First-principles data

| Crystal | Symmetry | Case | Method | Remark | Result |
|---|---|---|---|---|---|
| hexagonal PbCdCa | P-62m | - | r²SCAN | - | formation energy per atom -0.51 eV per atom |
| tetragonal Al4Au3La2Ge | P-4m2 | neutral native La interstitial, 30-atom cell | HSE | - | density of states within about 0.4 eV of the Fermi energy 0.279 states/eV per atom |
| V5MnRu4 | P4/mmm | - | HSE | doubtful: it includes the strain energy of another functional's geometry | formation energy per atom -0.20 eV per atom |
| LaY4Au5 | P4/mmm | (110) surface, 7.5 Å film | HSE | - | theoretical E_g 0.00 eV |
| (110) B2 RuV surface | Pm-3m | 6.3 Å film | HSE | - | density of states within about 0.2 eV of the Fermi energy 0.450 states/eV per atom |
| (100) orthorhombic Cu3Sr2O5 surface | Cmmm | 5.8 Å film | GGA-PBEsol | - | work function 3.96 eV |
| monoclinic Cr2Si2O7 | C2/m | neutral O monovacancy (site 3 of 3), 33-atom cell | r²SCANh | not the ground state | theoretical largest E_g near the Fermi energy 2.603 eV; theoretical gap between the highest occupied and lowest unoccupied levels 2.603 eV; M_tot per cell 18 Bohr magnetons; max. atomic spin moment m_s 2.825 Bohr magnetons |
| orthorhombic VMoSe4 | Pmma | - | r²SCAN+rVV10 | - | density of states within about 0.4 eV of the Fermi energy 0.391 states/eV per atom; spin polarisation in the vicinity of the Fermi level -22.36 %; max. atomic spin moment m_s 0.855 Bohr magnetons |